Q: What does r2SCAN+rVV10 give for IrO2 (space group P42/mnm)?
A: The magnetic moment per atom is 0.00 μB/atom.

Task: estimate the r2SCAN meta-GGA result for Li2MgSnS4 (lithium magnesium tin sulfide) (space group P21/c).
Answer: magnetic moment per atom 0.00 μB/atom